DFT results

Y5Ga2Sb2 in Cmce
functional: r2SCAN+rVV10
total magnetic moment per atom: 0.11 Bohr magnetons per atom

Heusler Co2TaAl
functional: r2SCAN
total magnetic moment per atom: 0.50 Bohr magnetons per atom
experiment: saturation moment per atom 0.375 μB (L2_1)

ZrSnTe4 in Cmc21
functional: optB86b-vdW
total magnetic moment per atom: 0.00 Bohr magnetons per atom

LuBiO3 in R3c
functional: r2SCAN
total magnetic moment per atom: 0.00 Bohr magnetons per atom

Sc2CoCuSn2 in Pmc21
functional: r2SCAN+rVV10
total magnetic moment per atom: 0.00 Bohr magnetons per atom

Ta5W in C2/m
functional: r2SCAN+rVV10
total magnetic moment per atom: 0.00 Bohr magnetons per atom

SnV4O12 in C2
functional: r2SCAN
total magnetic moment per atom: 0.00 Bohr magnetons per atom

LiSrAg2 in P63/mmc
functional: r2SCAN
total magnetic moment per atom: 0.00 Bohr magnetons per atom

MnCu4Sn in F-43m
functional: r2SCAN
total magnetic moment per atom: 0.00 Bohr magnetons per atom

Sb4Se3 in Pnma
functional: r2SCAN+D4
total magnetic moment per atom: 0.00 Bohr magnetons per atom

NdCuOTe in P4/nmm
functional: r2SCAN+rVV10
remark: 4f moments left out
total magnetic moment per atom: 0.00 Bohr magnetons per atom

PrRu2Ge2 in I4/mmm
functional: r2SCAN+rVV10
remark: 4f moments left out
total magnetic moment per atom: 0.00 Bohr magnetons per atom

cubic perovskite KMgH3
functional: r2SCAN+rVV10
total magnetic moment per atom: 0.00 Bohr magnetons per atom

Ba4RuO6 in R-3c
functional: r2SCAN
total magnetic moment per atom: 0.00 Bohr magnetons per atom

α-KHoW2O8
functional: HSE06
remark: 4f moments left out
total magnetic moment per atom: 0.00 Bohr magnetons per atom

Sr2CaSi2N2 in P21/m
functional: r2SCAN
total magnetic moment per atom: 0.00 Bohr magnetons per atom

RbAgPS3 in C2/m
functional: r2SCAN
total magnetic moment per atom: 0.00 Bohr magnetons per atom

As2S2O9 in P21/c
functional: r2SCAN
total magnetic moment per atom: 0.00 Bohr magnetons per atom

NaBe4P3 in R-3m
functional: HSE06
total magnetic moment per atom: 0.00 Bohr magnetons per atom

Pb2Ti3O8 in C2/m
functional: r2SCANh
total magnetic moment per atom: 0.00 Bohr magnetons per atom

Rb2AlF5 in P4/mmm
functional: r2SCAN
total magnetic moment per atom: 0.00 Bohr magnetons per atom

BaHo2O4 in Pnma
functional: r2SCAN
remark: 4f moments left out
total magnetic moment per atom: 0.00 Bohr magnetons per atom

Y2RuGe2 in C2/m
functional: r2SCAN
remark: the magnetic order is undecided
total magnetic moment per atom: 0.04 Bohr magnetons per atom

V3MoO6 in R3
functional: r2SCAN+rVV10
total magnetic moment per atom: 0.00 Bohr magnetons per atom